DFT results

formula & space group & case & functional & remark & result \\
\hline
ordered In$_{0.5}$Ga$_{0.5}$As & R3m, rhombohedral & ε$_{biax}$ = -4.5% in the (0001) plane & PBE & - & E$_{strain}$ 43.02 meV atom⁻¹; mean in-plane stress (negative in compression) -6.086 GPa \\
SrCaTiMnO$_6$ & Pmmm, orthorhombic & ε$_{biax}$ = +0.75% in the (001) plane & PET-OMat-S (machine-learned potential) & - & E$_{strain}$ 1.283 meV atom⁻¹; mean in-plane stress (negative in compression) 2.341 GPa \\
AgIn & C2/m & -1.5% biaxial strain in the (001) plane & PBEsol & doubtful & E$_{strain}$ 2.836 meV atom⁻¹ \\
Au5Ag & P2/m & +1.2% biaxial strain in the (001) plane & PBEsol & doubtful & E$_{strain}$ 3.805 meV atom⁻¹ \\
In5GaN6 & P3m1 & -2% uniaxial strain along [11-20] & PET-OMat-S (machine-learned potential) & - & E$_{strain}$ 3.084 meV atom⁻¹; uniaxial stress (tension positive) -3.256 GPa \\
WSiC$_2$ & P6$_3$mc, hexagonal & ε$_{biax}$ = -2.4% in the (10$\bar{1}$0) plane & PET-MAD-S 1.6 (machine-learned potential) & - & E$_{strain}$ 20.02 meV atom⁻¹; mean in-plane stress (negative in compression) -11.81 GPa \\
ordered Sn$_{0.375}$Si$_{0.125}$Ge$_{0.5}$ & P3m1, trigonal & ε$_{biax}$ = -2.4% in the (11$\bar{2}$0) plane & GFN1-xTB (tight binding) & - & E$_{strain}$ 9.140 meV atom⁻¹; mean in-plane stress (negative in compression) -1.966 GPa \\
cubic Na3SbSe4 & I-43m & +1.2% biaxial strain in the (001) plane & SevenNet-0 (machine-learned potential) & - & E$_{strain}$ 0.762 meV atom⁻¹; mean in-plane stress (negative in compression) 0.379 GPa \\
cassiterite (tin(IV) oxide) & - & +2% biaxial strain in (110), no Poisson relaxation & r2SCAN & - & E$_{strain}$ 16.45 meV atom⁻¹; mean in-plane stress (negative in compression) 10.35 GPa \\
aluminium trichloride & C2/m, monoclinic & under uniaxial strain of +0.5% in the [010] direction & PBEsol+D3 & - & E$_{strain}$ 0.119 meV atom⁻¹; uniaxial stress (tension positive) 0.361 GPa \\
ordered Mg$_{0.5}$Zn$_{0.5}$Ga$_{0.5}$Al$_{1.5}$O$_4$ & R3m, rhombohedral & ε$_{biax}$ = -0.8% in the (0001) plane & PET-OMat-S (machine-learned potential) & - & E$_{strain}$ 1.619 meV atom⁻¹; mean in-plane stress (negative in compression) -3.240 GPa \\
AgCu & P4/mmm, tetragonal & under uniaxial strain of +1.5% in the [001] direction & EAM (force field) & - & E$_{strain}$ 0.822 meV atom⁻¹; uniaxial stress (tension positive) 1.212 GPa \\
ordered GaAs$_{0.5}$Sb$_{0.5}$ & P3m1, trigonal & ε$_{biax}$ = +1% in the (0001) plane & PET-OMAD-S (machine-learned potential) & - & E$_{strain}$ 1.823 meV atom⁻¹; mean in-plane stress (negative in compression) 1.142 GPa \\
ordered In$_{0.5}$Ga$_{0.25}$Al$_{0.25}$Sb$_{0.25}$As$_{0.75}$ & Pmm2, orthorhombic & under uniaxial strain of +2% in the [010] direction, other dimensions fixed & PET-OMAD-S (machine-learned potential) & - & E$_{strain}$ 3.080 meV atom⁻¹; uniaxial stress (tension positive) 1.825 GPa \\
B1 indium mononitride & - & +2.4% biaxial strain in (001), no Poisson relaxation & PW91 & - & E$_{strain}$ 15.38 meV atom⁻¹; mean in-plane stress (negative in compression) 7.369 GPa \\
ordered Sc$_{0.4}$In$_{0.4}$Al$_{0.2}$N & Imm2, orthorhombic & applied [100]–[010] shear of +4.5% & SevenNet-0 (machine-learned potential) & - & E$_{strain}$ 8.035 meV atom⁻¹; shearing stress 4.932 GPa \\
NaH$_2$AlCO$_5$ & Imma, orthorhombic & under uniaxial strain of -1% in the [001] direction & PBEsol & - & E$_{strain}$ 0.255 meV atom⁻¹; uniaxial stress (tension positive) -0.714 GPa \\
K$_4$AgAuBi$_2$ & C2/m, monoclinic & +1% biaxial strain in (100), no Poisson relaxation & SevenNet-0 (machine-learned potential) & - & E$_{strain}$ 0.640 meV atom⁻¹; mean in-plane stress (negative in compression) 0.276 GPa \\
SrCaPbTiO6 & I-4 & -1.5% biaxial strain in the (001) plane & MACE-MPA-0 (machine-learned potential) & - & E$_{strain}$ 4.374 meV atom⁻¹; mean in-plane stress (negative in compression) -3.582 GPa \\
ordered Hf$_{0.25}$Ti$_{0.75}$O$_2$ & Cm, monoclinic & ε$_{biax}$ = -1.5% in the (100) plane & PW91 & - & E$_{strain}$ 4.665 meV atom⁻¹; mean in-plane stress (negative in compression) -3.898 GPa \\
Pb$_7$SnS$_4$Se$_4$ & Cmmm, orthorhombic & ε$_{biax}$ = -0.5% in the (100) plane & PBEsol & - & E$_{strain}$ 0.485 meV atom⁻¹; mean in-plane stress (negative in compression) -0.543 GPa \\
HfBiCl & - & sheet, +1% biaxial strain in its plane & PET-OMat-S (machine-learned potential) & - & E$_{strain}$ 1.790 meV atom⁻¹; average in-plane stress (tensile positive) 0.843 N/m \\
ordered CuIn$_{0.5}$Ga$_{0.5}$O$_2$ & P$\bar{3}$m1, trigonal & ε$_{biax}$ = -2.4% in the (0001) plane & MACE-MPA-0 (machine-learned potential) & - & E$_{strain}$ 10.02 meV atom⁻¹; mean in-plane stress (negative in compression) -5.200 GPa \\
ordered HgS$_{0.5}$Se$_{0.5}$ & P$\bar{4}$m2, tetragonal & ε$_{biax}$ = +1% in the (001) plane & revPBE & doubtful: it includes the strain energy of another functional's geometry & E$_{strain}$ -0.402 meV atom⁻¹ \\
In$_4$N$_3$As & Amm2, orthorhombic & ε$_{biax}$ = +1% in the (010) plane & PET-OMAD-S (machine-learned potential) & - & E$_{strain}$ 1.708 meV atom⁻¹; mean in-plane stress (negative in compression) 1.486 GPa \\
ordered YCI$_{0.5}$Br$_{0.5}$ & - & 2D form, uniaxial strain of +3% in the sheet plane, transverse to the shortest primitive vector, no Poisson relaxation & PBE & - & E$_{strain}$ 3.468 meV atom⁻¹; in-plane uniaxial stress (+ tensile, − compressive) 1.852 N/m \\
ordered Zr$_{0.25}$Hf$_{0.5}$Ti$_{0.25}$S$_2$ & C222, orthorhombic & under uniaxial strain of +1% in the [001] direction & LDA & - & E$_{strain}$ 0.614 meV atom⁻¹; uniaxial stress (tension positive) 0.957 GPa \\
ordered Zr$_{0.5}$Ti$_{0.5}$O$_2$ & Cmmm, orthorhombic & applied [100]–[001] shear of +1.5% & PBE & - & E$_{strain}$ 1.050 meV atom⁻¹; shearing stress 1.921 GPa \\
HgZnS2 & P3m1 & -1% biaxial strain in the (0001) plane & Stillinger-Weber (force field) & - & E$_{strain}$ 1.885 meV atom⁻¹; mean in-plane stress (negative in compression) -1.344 GPa \\
AgInBi & Imm2, orthorhombic & under uniaxial strain of +1% in the [010] direction & r2SCAN & doubtful & E$_{strain}$ 0.125 meV atom⁻¹ \\
ordered Rb$_3$Ga$_{0.5}$Al$_{0.5}$O$_3$ & Cm, monoclinic & ε$_{biax}$ = -3.6% in the (001) plane & MACE-MPA-0 (machine-learned potential) & - & E$_{strain}$ 7.016 meV atom⁻¹; mean in-plane stress (negative in compression) -1.469 GPa \\
ordered Hg$_{0.8}$Mg$_{0.2}$Se$_{0.2}$Te$_{0.8}$ & I$\bar{4}$, tetragonal & under uniaxial strain of -1.5% in the [110] direction & PBE & - & E$_{strain}$ 0.631 meV atom⁻¹; uniaxial stress (tension positive) -0.392 GPa \\